DFT-r2SCAN predicts that hexagonal GaN (P63mc) (WZ, [2-1-10] tension, other σ_ij = 0) has a distance between the Ga-N neighbours that the load stretches most (at 0% tensile strain) of 1.949 Å, a distance between the Ga-N neighbours that the load stretches most (at 1% tensile strain) of 1.954 Å, a distance between the Ga-N neighbours that the load stretches most (at 2.5% tensile strain) of 1.963 Å, a distance between the Ga-N neighbours that the load stretches most (at 5% tensile strain) of 1.980 Å, a distance between the Ga-N neighbours that the load stretches most (at 7.5% tensile strain) of 1.998 Å and a distance between the Ga-N neighbours that the load stretches most (at 10% tensile strain) of 2.019 Å.